r²SCAN run on ZrSi2 in Cmcm, Ti_{Si}, the 4c Si site whose nearest neighbor is Si at 2.60 Å (remark: it's magnetic in only some functionals) finished: defect relaxation volume (216-site supercell) = 6.5 Å^3, shortest defect–Si distance = 2.65 Å, Ti defect-atom offset from the site center, Δr = 0.19 Å, Bader charge of the Ti defect atom = 1.05 e, on-site magnetic moment of the Ti point defect, component along the net moment of the supercell = 0.99 μB
DD-r2SCAN run on hexagonal La2O3 in P-3m1, Co_{La}, in its lowest form at each charge (remark: not checked against measurements) finished: charge-state -1 relaxation volume, Fermi level pinned to the valence band edge = -2.5 Å^3, relaxation volume of the defect with charge -1, electron chemical potential at the CBM = -3.0 Å^3
RPBE run on θ-TaN, Mn_{Ta} (remark: not checked against measurements) finished: relaxation volume ΔV_rel = -2.4 Å^3, local moment of the impurity atom = 2.9 μB, ΔM_tot (defective minus pristine cell) = 2.2 μB, dE_f/dε for biaxial strain in the (001) plane, tension positive = 30 meV/%, strain coefficient of the formation energy for uniaxial stress along [100], tension positive = 11 meV/%
HSE run on GaN, Sr_{Ga}, in its lowest form at each charge (remark: not checked against measurements) finished: charge-state +1 relaxation volume, Fermi level pinned to the valence band edge = 16.3 Å^3, relaxation volume of the defect with charge +1, electron chemical potential at the CBM = 22.4 Å^3, dE_f/dε_∥ ((001) biaxial strain, tension positive, charge state +1, EF = E_VBM) = -352 meV/%, minimum ∂E_form/∂ε over orientations, uniaxial tension along [100] with lateral relaxation, charge state +1, Fermi level at Ev = -120 meV/%, strain coefficient of the formation energy (tension positive) for uniaxial loading along [100] with free lateral relaxation, most positive over orientations, charge +1, Fermi level at EV = -119 meV/%
DD-r2SCAN run on InP, Na_{In}, in its lowest form at each charge finished: charge-state -2 relaxation volume, Fermi level pinned to the valence band edge = 6.9 Å^3, relaxation volume of the defect with charge -2, electron chemical potential at the CBM = -21.2 Å^3, dE_f/dε_∥ ((001) biaxial strain, tension positive, charge state -2, EF = E_VBM) = -28 meV/%, formation energy change per unit tensile strain under [110] uniaxial stress, q = -2, EF at the valence band maximum = -14 meV/%
r²SCAN run on HfO2 in Pca2_1, Ag_{i}, in the lowest form on its migration path (remark: a rival form or path lies close; not checked against measurements) finished: V_rel (q = 0) = 18.0 Å^3
HSE run on GaP, V_{Ga}-O_{P} complex, in its lowest form at each charge (remark: not checked against measurements) finished: charge-state -1 relaxation volume, Fermi level pinned to the valence band edge = -22.5 Å^3, relaxation volume of the defect with charge -1, electron chemical potential at the CBM = -19.4 Å^3, minimum dE_f/dε over defect orientations for biaxial tensile strain in the (001) plane, q = -1, EF at the VBM = 111 meV/%, max. slope of formation energy vs. (001) biaxial tensile strain across orientational variants of the defect, q = -1, EF = VBM = 156 meV/%, minimum ∂E_form/∂ε over orientations, uniaxial tension along [110] with lateral relaxation, charge state -1, Fermi level at Ev = 27 meV/%, strain coefficient of the formation energy (tension positive) for uniaxial loading along [110] with free lateral relaxation, most positive over orientations, charge -1, Fermi level at EV = 125 meV/%
HSE run on InGaZnO4 in P2/m, V_{O}-Sn_{Ga} complex, with its cations ordered, in its lowest form at each charge (remark: the pair may not be bound; not checked against measurements) finished: charge-state +3 relaxation volume, Fermi level pinned to the valence band edge = 22.0 Å^3, relaxation volume of the defect with charge +3, electron chemical potential at the CBM = 33.1 Å^3, dE_f/dε_∥ ((001) biaxial strain, tension positive, charge state +3, EF = E_VBM) = 142 meV/%, formation energy change per unit tensile strain under [100] uniaxial stress, q = +3, EF at the valence band maximum = 0 meV/%
r²SCAN run on IrSi in Pnma, O interstitial migration, at the highest saddle for diffusion along [010], O next to 3 Si and 1 Ir, host Si displaced off the lattice sites (remark: rough, from a coarse k-mesh) finished: relaxation volume ΔV_rel = 8.4 Å^3
DD-r2SCAN run on alpha-quartz GeO2, F_{O}, in its lowest form at each charge (remark: not checked against measurements) finished: charge-state -1 relaxation volume, Fermi level pinned to the valence band edge = 0.4 Å^3, relaxation volume of the defect with charge -1, electron chemical potential at the CBM = -7.2 Å^3, dE_f/dε_∥ ((001) biaxial strain, tension positive, charge state -1, EF = E_VBM) = -27 meV/%, minimum ∂E_form/∂ε over orientations, uniaxial tension along [100] with lateral relaxation, charge state -1, Fermi level at Ev = -21 meV/%, strain coefficient of the formation energy (tension positive) for uniaxial loading along [100] with free lateral relaxation, most positive over orientations, charge -1, Fermi level at EV = -1 meV/%
DD-r2SCAN run on alpha-quartz SiO2 in P3221, Ge on Si's site, in its lowest form at each charge (remark: not checked against measurements) finished: V_rel (q = 0) = 2.6 Å^3, strain derivative of the formation energy in charge state 0 under tensile biaxial strain in the (001) plane = -9 meV/%, lowest slope of formation energy vs. tensile strain among defect orientations, uniaxial stress along [100], charge 0 = -7 meV/%, rate of change of the formation energy with uniaxial-stress tensile strain along [100], q = 0, highest value over orientations = 3 meV/%
HSE run on AlN, Sn_{i}, in the lowest form on its migration path (remark: depends on the cell's size; a rival form or path lies close; not checked against measurements) finished: V_rel (q = 0) = 27.9 Å^3
HSEsol run on Si, Co_{Si}, in its lowest form at each charge finished: V_rel (q = 0) = -4.6 Å^3, minimum dE_f/dε over defect orientations for biaxial tensile strain in the (001) plane, charge state 0 = -17 meV/%, largest (most positive or least negative) strain derivative of the formation energy among defect orientations, (001) biaxial tension, q = 0 = 141 meV/%, lowest slope of formation energy vs. tensile strain among defect orientations, uniaxial stress along [110], charge 0 = -8 meV/%, rate of change of the formation energy with uniaxial-stress tensile strain along [110], q = 0, highest value over orientations = 66 meV/%
r²SCAN run on Al3Ni in Pnma, O_{i} finished: defect relaxation volume (192-site supercell) = 7.2 Å^3, shortest defect–Al distance = 1.84 Å, Bader charge of the O defect atom = -1.89 e
DD-r2SCAN run on GaAs, V_{Ga}-V_{As} complex, in its lowest form at each charge finished: charge-state +1 relaxation volume, Fermi level pinned to the valence band edge = 3.7 Å^3, relaxation volume of the defect with charge +1, electron chemical potential at the CBM = 22.0 Å^3, minimum dE_f/dε over defect orientations for biaxial tensile strain in the (001) plane, q = +1, EF at the VBM = -54 meV/%, max. slope of formation energy vs. (001) biaxial tensile strain across orientational variants of the defect, q = +1, EF = VBM = -3 meV/%, minimum ∂E_form/∂ε over orientations, uniaxial tension along [110] with lateral relaxation, charge state +1, Fermi level at Ev = -48 meV/%, strain coefficient of the formation energy (tension positive) for uniaxial loading along [110] with free lateral relaxation, most positive over orientations, charge +1, Fermi level at EV = 7 meV/%
r²SCAN run on rocksalt ZrN in Fm-3m, He_{i}, in the lowest form on its migration path (remark: not checked against measurements) finished: relaxation volume ΔV_rel = 5.1 Å^3
r²SCAN run on cubic diamond (C), O_{C}-N_{C} complex, in its lowest form at each charge finished: V_rel (q = 0) = 3.8 Å^3, minimum dE_f/dε over defect orientations for biaxial tensile strain in the (001) plane, charge state 0 = -258 meV/%, largest (most positive or least negative) strain derivative of the formation energy among defect orientations, (001) biaxial tension, q = 0 = -56 meV/%, lowest slope of formation energy vs. tensile strain among defect orientations, uniaxial stress along [110], charge 0 = -167 meV/%, rate of change of the formation energy with uniaxial-stress tensile strain along [110], q = 0, highest value over orientations = 103 meV/%
HSE run on baddeleyite (ZrO2), V_{O}-F_{O} complex, in the lowest form on its migration path (remark: the pair may not be bound; a rival form or path lies close; not checked against measurements) finished: charge-state +3 relaxation volume, Fermi level pinned to the valence band edge = 1.1 Å^3, relaxation volume of the defect with charge +3, electron chemical potential at the CBM = -0.6 Å^3
r²SCAN run on β-Si3N4, Rh_{Si}, in its lowest form at each charge (remark: not checked against measurements) finished: charge-state +1 relaxation volume, Fermi level pinned to the valence band edge = 5.9 Å^3, relaxation volume of the defect with charge +1, electron chemical potential at the CBM = 8.2 Å^3, dE_f/dε_∥ ((001) biaxial strain, tension positive, charge state +1, EF = E_VBM) = -117 meV/%, minimum ∂E_form/∂ε over orientations, uniaxial tension along [100] with lateral relaxation, charge state +1, Fermi level at Ev = -82 meV/%, strain coefficient of the formation energy (tension positive) for uniaxial loading along [100] with free lateral relaxation, most positive over orientations, charge +1, Fermi level at EV = 2 meV/%
r2SCAN (VASP) run on Ru in Fm-3m, Ru-site P at the (111) ISF finished: relaxation volume Ω_rel in the bulk-like region distant from the fault = -1.0 Å^3
DD-r2SCAN run on AlAs, O_{As}-C_{As} complex, in its lowest form at each charge (remark: not checked against measurements) finished: V_rel (q = 0) = -47.5 Å^3, minimum dE_f/dε over defect orientations for biaxial tensile strain in the (001) plane, charge state 0 = 201 meV/%, largest (most positive or least negative) strain derivative of the formation energy among defect orientations, (001) biaxial tension, q = 0 = 264 meV/%, lowest slope of formation energy vs. tensile strain among defect orientations, uniaxial stress along [110], charge 0 = 36 meV/%, rate of change of the formation energy with uniaxial-stress tensile strain along [110], q = 0, highest value over orientations = 173 meV/%
r²SCAN run on NiAl in Pm-3m, C bound to the Al vacancy, C next to 5 Ni and 1 Al, host Ni displaced off the lattice sites (remark: rough, from a coarse k-mesh) finished: relaxation volume ΔV_rel = 1.4 Å^3
r²SCAN run on Hf2Si in I4/mcm, Cl_{i} finished: defect relaxation volume (192-site supercell) = 19.7 Å^3, shortest defect–Hf distance = 2.29 Å
HSE run on 3C-SiC in F-43m, interstitial H next to interstitial H, in its lowest form at each charge (remark: not checked against measurements) finished: V_rel (q = 0) = 8.2 Å^3, minimum dE_f/dε over defect orientations for biaxial tensile strain in the (001) plane, charge state 0 = -166 meV/%, largest (most positive or least negative) strain derivative of the formation energy among defect orientations, (001) biaxial tension, q = 0 = -142 meV/%, lowest slope of formation energy vs. tensile strain among defect orientations, uniaxial stress along [110], charge 0 = -129 meV/%, rate of change of the formation energy with uniaxial-stress tensile strain along [110], q = 0, highest value over orientations = -47 meV/%